{"formula": "tiemannite (mercury(II) selenide)", "xc": "DFT-LDA", "bulk modulus B [GPa]": 58, "experiment": "bulk modulus 51.7 GPa (zincblende)"}
{"formula": "Sc6AlB2Sb", "sg": "P4/mmm", "xc": "GGA-PBEsol", "DOS near E_F (about ±0.2 eV) [states/eV per atom]": 0.344}
{"formula": "NiGe", "sg": "P213", "xc": "GGA-PBEsol", "DOS near E_F (about ±0.2 eV) [states/eV per atom]": 0.386, "energy relative to the Pnma phase [meV/atom]": 137.8}
{"formula": "ordered MoS0.5SeTe0.5", "sg": "P3m1, #156", "case": "under uniaxial strain of -2.25% in the [0001] direction", "xc": "DFT-LDA", "theoretical band gap E_g [eV]": 0.3}
{"formula": "Ba3GeSe4", "sg": "Pm-3m", "xc": "GGA-PBEsol", "ΔE_f [eV atom⁻¹]": -1.5}
{"formula": "Be2Zn3S4Se", "sg": "R3m, #160", "xc": "PET-MAD-S 1.6+D3(BJ) (machine-learned potential)", "frequency of the lowest Γ-point optical mode (negative values denote imaginary frequencies) [cm^-1]": 49.51}
{"formula": "MgAlCH", "sg": "P4/mmm, #123", "xc": "GGA-PBEsol", "DOS near E_F (about ±0.2 eV) [states/eV per atom]": 0.112}
{"formula": "V2MnCoAs2", "sg": "R3m, #160", "xc": "GGA-PBE", "remark": "without LO-TO splitting", "top zone-centre optical mode [cm^-1]": 332}
{"formula": "Ba2ZrTiO6", "sg": "Fm-3m", "case": "+1% uniaxial strain along [110]", "xc": "PBE0+D3(BJ)", "theoretical E_g (direct) [eV]": 4.613}
{"formula": "La2BiO2", "sg": "I4/mmm", "xc": "GGA-PBEsol", "remark": "doubtful", "DOS near E_F (about ±0.2 eV) [states/eV per atom]": 0.155}
{"formula": "Fe2Co3Ag3", "sg": "P4mm, #99", "case": "+2.4% [100] uniaxial strain, lateral dimensions fixed", "xc": "GGA-PBE", "remark": "doubtful", "spin polarisation near the Fermi level [%]": -54.22}
{"formula": "ZnSnN2", "sg": "Cm", "xc": "r²SCAN", "theoretical density [g/cm^3]": 6.461, "mean nearest-neighbour (NN) spacing [Å]": 2.044}
{"formula": "Sc2Fe2In", "sg": "P4/mbm, #127", "xc": "GGA-PBE", "theoretical E_CBM − E_VBM over the mesh k-points only (may exceed the true E_g, taken as 0 if below 0.1 eV) [eV]": 0.00}
{"formula": "ordered Hf0.25Zr0.25Ti0.5O2", "sg": "C222, #21", "case": "under uniaxial strain of -1.6% in the [001] direction", "xc": "GGA-PBEsol", "longest Zr–X distance (X = first-shell neighbor) [Å]": 2.165, "⟨ε_⊥⟩ [%]": 0.678}
{"formula": "SbInSe2Te", "case": "sheet, on the lattice of SbGaSe2Te", "xc": "GGA-PBE", "remark": "doubtful", "VBM depth below vacuum [eV]": 4.3}
{"formula": "NaLi7O4", "sg": "P-43m", "xc": "GGA-PBE", "conduction-band effective mass [mₑ]": 0.62}